rhombohedral Mg₄Te₃Se in R3m, no. 160 by r²SCAN + SOC → valence spin splitting 0.00 meV, conduction spin splitting 0.00 meV
PbIn2Cl4 in Pbam by r²SCAN + SOC → valence spin splitting 0.00 meV, valence spin splitting coefficient α 0.00 eV Å, conduction spin splitting 0.00 meV, conduction spin splitting coefficient α 0.00 eV Å
orthorhombic RbNaAu₂Se₂ in Amm2, no. 38 by r²SCAN + SOC → valence spin splitting 0.00 meV, conduction spin splitting 2 meV
monoclinic BTO (BaTiO₃) in C2/m, no. 12 by r²SCAN + SOC → valence spin splitting 0.00 meV, valence spin splitting coefficient α 0.00 eV Å, conduction spin splitting 0.00 meV, conduction spin splitting coefficient α 0.00 eV Å
monoclinic BiAlTe₃ in P2₁/m, no. 11 by r²SCAN + SOC → valence spin splitting 0.00 meV, valence spin splitting coefficient α 0.00 eV Å, conduction spin splitting 0.00 meV, conduction spin splitting coefficient α 0.00 eV Å
C16H13BF2O3 in P-1 by r²SCAN + SOC → valence spin splitting 0.00 meV, valence spin splitting coefficient α 0.00 eV Å, conduction spin splitting 0.00 meV, conduction spin splitting coefficient α 0.00 eV Å
monoclinic C₄H₁₂AlN in P2₁/c, no. 14 by r²SCAN + SOC → valence spin splitting 0.00 meV, valence spin splitting coefficient α 0.00 eV Å, conduction spin splitting 0.00 meV, conduction spin splitting coefficient α 0.00 eV Å
monoclinic CsAsIF₃ in C2/m, no. 12 by r²SCAN + SOC → valence spin splitting 0.00 meV, valence spin splitting coefficient α 0.00 eV Å, conduction spin splitting 0.00 meV, conduction spin splitting coefficient α 0.00 eV Å
γ-cesium lead triiodide in Pnma, no. 62 by r²SCAN + SOC → valence spin splitting 0.00 meV, valence spin splitting coefficient α 0.00 eV Å, conduction spin splitting 0.00 meV, conduction spin splitting coefficient α 0.00 eV Å
monoclinic sodium silicide (NaSi) in C2/c, no. 15 by r²SCAN + SOC → valence spin splitting 0.00 meV, valence spin splitting coefficient α 0.00 eV Å, conduction spin splitting 0.00 meV, conduction spin splitting coefficient α 0.00 eV Å
monoclinic yttrium thiophosphate (YPS₄) in P2₁/c, no. 14 by r²SCAN + SOC → valence spin splitting 0.00 meV, valence spin splitting coefficient α 0.00 eV Å, conduction spin splitting 0.00 meV, conduction spin splitting coefficient α 0.00 eV Å
monoclinic Cs₂RbBiCl₆ in P2₁/c, no. 14 by r²SCAN + SOC → valence spin splitting 0.00 meV, valence spin splitting coefficient α 0.00 eV Å, conduction spin splitting 0.00 meV, conduction spin splitting coefficient α 0.00 eV Å
monoclinic Ga(SO₄)(OH) in C2/c, no. 15 by r²SCAN + SOC → valence spin splitting 0.00 meV, valence spin splitting coefficient α 0.00 eV Å, conduction spin splitting 0.00 meV, conduction spin splitting coefficient α 0.00 eV Å
rhombohedral CsLaZn₂Cl₈ in R3̄, no. 148 by r²SCAN + SOC → valence spin splitting 0.00 meV, valence spin splitting coefficient α 0.00 eV Å, conduction spin splitting 0.00 meV, conduction spin splitting coefficient α 0.00 eV Å
triclinic Sc₁₁Sb₃O₂₄ in P1, no. 1 by r²SCAN + SOC → valence spin splitting 0.00 meV, conduction spin splitting 0.00 meV
monoclinic C₁₀H₁₈N₂O₆ in P2₁, no. 4 by r²SCAN + SOC → valence spin splitting 2 meV, conduction spin splitting 0.00 meV